- ZnCd2S3 (I-4m2): DFT-PBE calculated direct gap Eg,dir 1.228 eV
- NbLaLi4N4 (P2/m): WC calculated direct gap Eg,dir 0.945 eV